| compound | symmetry | case | functional | volume per atom [Å³ per atom] |
|---|---|---|---|---|
| tetragonal Zn$_2$InSb$_2$ | I4/mmm | biaxially strained by -2.4% in the (110) plane | r2SCAN+SOC | 25.0 |
| cubic CdHfPd$_2$ | Fm-3m | - | SCAN | 17.0 |
| Hf8Si | I4/mmm | - | mBEEF | 20.1 |
| orthorhombic CaCu$_4$SbAs | Cmmm | - | MACE-MPA-0 (machine-learned potential) | 17.2 |
| triclinic C$_3$Se$_8$ | P-1 | at 2 GPa | r2SCAN+D3(BJ) | 21.4 |
| monoclinic ordered LiSn$_{0.5}$Ge$_{0.5}$S$_2$ | Cm | - | DFT-LDA | 19.5 |
| tetragonal Ba$_2$Cu$_4$Sn$_3$Bi | P-4m2 | - | HISS | 24.3 |
| monoclinic LuAu$_3$As$_2$ | C2/m | at 2.5 GPa | PET-OMat-S (machine-learned potential) | 20.0 |